First-principles data

r2SCAN gives the (100) surface of Si3C2Ge (space group I-4m2) (6.5 Å film) (remark: doubtful) a vacuum work function of 4.37 eV.
PBE predicts that the (010) surface of CoFe2 (space group Fmmm) (10.1 Å film) has a vacuum work function of 4.83 eV.
PBEsol gives the (10-10) surface of NiMnTe2 (space group P-3m1) (10.4 Å film) a vacuum work function of 4.64 eV.
PBE gives a sheet of Zr2Sn2S4TeSe3 (remark: doubtful) a vacuum work function of 5.78 eV.
PBEsol predicts that the (110) surface of Ta (space group Im-3m) (9.3 Å film) has a vacuum work function of 4.87 eV. In the lab, it shows a work function of 4.8 eV (single crystal, (110) face, linear temperature fit extrapolated to 0 K, thermionic emission).
PBE gives the (10-10) surface of Mg5Ge (space group R32) (4.7 Å film) a vacuum work function of 3.68 eV.
PBEsol predicts that the (100) surface of CoNiSi4 (space group C2/m) (18.5 Å film) has a vacuum work function of 4.95 eV.
PBEsol predicts that the (100) surface of Fe3Ni2 (space group C2/m) (5.8 Å film) has a vacuum work function of 4.43 eV.
vdW-DF-cx gives the (10-10) surface of NbTaC2 (space group R-3m) (4.6 Å film) a vacuum work function of 4.25 eV.
AM05 predicts that the point defect As_S in a sheet of GaS (under +1.2% of biaxial strain in its plane, 25% As) (remark: doubtful) has a vacuum work function of 5.42 eV.
LDA predicts that the (110) surface of TiHfN2 (space group P4/mmm) (4.3 Å film) has a vacuum work function of 3.02 eV.
PBEsol predicts that the (11-20) surface of AlInN2 (space group R-3m) (6.2 Å film) has a vacuum work function of 4.68 eV.